With PBEsol on r²SCAN+rVV10 geometries, we obtain for a free-standing (-111) slab of monoclinic (P21/c) ZrO2 with 6 cation layers (with 2 H2O taken up on each face, doped with 1 Ti for Zr per 44 Å² cell, dopants in the middle layers) (remark: not checked against measurements) an E_sol vs. TiO2 (rutile, consumed) and ZrO2 (monoclinic, released) of 0.346 eV per Ti. Calculations on a free-standing (111) film of 6 cation layers cut from polar orthorhombic (Pca21) Hf0.5Zr0.5O2 (polar axis c, Hf and Zr in alternate planes, with 1 × (OH⁻ added on the positive face and H⁺ added on the negative face), doped with 1 Ti for Hf per 45 Å² cell, dopants in the outermost cation layer at the polarization's positive face) with one-shot HSE06 on r²SCAN+rVV10 orbitals and geometries (remark: not checked against measurements) yield an E_sol vs. TiO2 (rutile, consumed) and HfO2 (monoclinic, released) of 0.040 eV per Ti.